tetragonal Pt2YSi2 [P4/nmm] by DFT-PBE → formation energy -1.07 eV/atom
monoclinic Zn4S2SeTe [Cm], (010)-oriented surface, 4.0 Å film by DFT-PBE → ionization energy 5.85 eV
rhombohedral GST124 [R3m], two-dimensional (2D) nanosheet, 1 layer by DFT (LDA) (remark: doubtful) → ionization energy 4.04 eV
monoclinic PtPdNa4As4 [C2/m], (100)-oriented surface, 20.4 Å film by DFT-PBE → surface energy 0.24 J/m2